Simulation summary

AM05 predicts that Mn3PO7 (space group R3m) has a D(E) averaged from about 0.4 eV below to about 0.4 eV above E_F of 0.335 states/eV per atom, a near-E_F spin polarization of 92.29 % and a largest single-site spin moment (m_max) of 3.629 μ_B.

PBE predicts that Ta₅N₆ (space group P6₃/mcm) (remark: doubtful) has a D(E) averaged from about 0.4 eV below to about 0.4 eV above E_F of 0.276 states/eV per atom.

WC gives palladium (remark: doubtful) a D(E) averaged from about 0.4 eV below to about 0.4 eV above E_F of 1.617 states/eV per atom.

PBEsol gives Ni₃Ag₂Cu₃Al₄ (space group P3m1) a D(E) averaged from about 0.4 eV below to about 0.4 eV above E_F of 0.403 states/eV per atom.

PBEsol predicts that CaMn4O8 (space group R-3m) (+0.5% biaxial strain in the (0001) plane) has a D(E) averaged from about 0.4 eV below to about 0.4 eV above E_F of 0.401 states/eV per atom, a near-E_F spin polarization of -97.99 %, a largest single-site spin moment (m_max) of 2.126 μ_B, a strain energy per atom of 0.547 meV per atom and an average in-plane stress (σ_xx + σ_yy)/2 (tensile > 0) of 1.581 GPa.

PBEsol gives SnSi5C2Ge4 (space group Cm) (+2.4% uniaxial strain along [100], other dimensions held) a D(E) averaged from about 0.4 eV below to about 0.4 eV above E_F of 0.077 states/eV per atom.

PBE predicts that NbRu₂IrO₈ (space group Imm2) has a D(E) averaged from about 0.4 eV below to about 0.4 eV above E_F of 0.496 states/eV per atom.

PBE predicts that MoNb₅CN₅ (space group P3m1) (P = 8 GPa) has a D(E) averaged from about 0.4 eV below to about 0.4 eV above E_F of 0.483 states/eV per atom.

LDA predicts that TaWO₄ (space group P4̄2₁m) has a D(E) averaged from about 0.4 eV below to about 0.4 eV above E_F of 0.372 states/eV per atom.

PBEsol predicts that spinel nickel indium sulfide (-0.75% [111] uniaxial strain) has a D(E) averaged from about 0.4 eV below to about 0.4 eV above E_F of 0.664 states/eV per atom, a near-E_F spin polarization of -25.12 %, a largest single-site spin moment (m_max) of 0.705 μ_B, a strain energy per atom of 0.295 meV per atom and a uniaxial stress (tension positive) of -0.653 GPa.

RPBE predicts that Ta₉Co₂S₆ (space group P6̄2m) (+1.5% (0001) biaxial strain) has a D(E) averaged from about 0.4 eV below to about 0.4 eV above E_F of 0.492 states/eV per atom.

PBEsol gives C14 HfFe₂ (space group P6₃/mmc) a D(E) averaged from about 0.4 eV below to about 0.4 eV above E_F of 0.971 states/eV per atom, a near-E_F spin polarization of -8.34 % and a largest single-site spin moment (m_max) of 1.625 μ_B.

r²SCAN predicts that Hf₂ZrTaSe₈ (space group P2/m) (+1% [010] uniaxial strain) (remark: doubtful) has a D(E) averaged from about 0.4 eV below to about 0.4 eV above E_F of 0.246 states/eV per atom.

PBEsol gives Ti₃TaCo₁₂ (space group R3̄m) a D(E) averaged from about 0.4 eV below to about 0.4 eV above E_F of 1.198 states/eV per atom.

r2SCAN+rVV10 predicts that Li₂Pd₃SeO₈ (space group R3̄m) (in the unit cell of Li₂Pd₃TeO₈) has a D(E) averaged from about 0.4 eV below to about 0.4 eV above E_F of 0.383 states/eV per atom.

r²SCAN gives HfZr2Ti3N6 (space group Cm) (-3% biaxial strain in the (001) plane) a D(E) averaged from about 0.4 eV below to about 0.4 eV above E_F of 0.337 states/eV per atom, a strain energy per atom of 39.76 meV per atom and an average in-plane stress (σ_xx + σ_yy)/2 (tensile > 0) of -20.67 GPa.